CaBiO₄CF (space group No. 54)
functional: r²SCAN
remark: has imaginary modes
most negative phonon frequency: -50 1/cm
upper limit of the phonon spectrum: 1541 1/cm
zone-center wavenumber ν_LO of the highest longitudinal mode: 1539 1/cm